{"formula": "interstitial O near the interface of HfO2/SiO2 on Si(110)", "case": "4.0 Å into the amorphous HfO2 from interface 3, the second interface of SiO2 with HfO2, bonded to 2 Hf + 1 O at charge 0, bonded to 3 Hf at charge -2, Fermi level at the VBM of Si, against O2 molecules", "xc": "r2SCAN", "remark": "one site in one model; the defect moves or rebonds away from this site; its depth differs with its charge; not checked against measurements", "formation energy (charge -2) [eV]": -3.08}